Computed values

compound	space group	functional	bulk modulus K [GPa]
ordered Ga$_{0.5}$Al$_{0.5}$N	P3m1, #156	DFT (PBE)	183
Ga$_{3}$AlIn$_{2}$N$_{6}$	P31m, #157	PET-OMat-S+D3(BJ) (machine-learned potential)	159